An atomically thin sheet of In2Ga4Te3S3 [#8] (2L) was studied in HSE06+D3(BJ), where its computed smallest valence-to-conduction band gap at the same k-point equals 1.791 eV and its directional harmonic mean hole mass ⟨1/mh*⟩⁻¹ equals 0.278 m_0.